Computed values

MgPd12Ga3 [P4/mmm]
functional: r2SCAN
E_f: -0.45 eV/atom

Sr₃BiS₄ [I4/mmm]
functional: r2SCAN+rVV10
E_f: -1.87 eV/atom

Ta₆W [R3̄]
functional: r2SCAN
E_f: -0.02 eV/atom

Y₂AuGa₇ [P4mm]
functional: r2SCAN
E_f: -0.50 eV/atom

Pt₇Ga₂Sn [I4/mmm]
functional: r2SCAN
E_f: -0.46 eV/atom

NaBr₁₁ [P1̄]
functional: r2SCAN+rVV10
E_f: -0.29 eV/atom

La₂ZnGa₃Al₄ [P4̄m2]
functional: r2SCAN
E_f: -0.51 eV/atom

Y₈ZnTe₄Se₃ [R3̄m]
functional: r2SCAN+rVV10
E_f: -1.63 eV/atom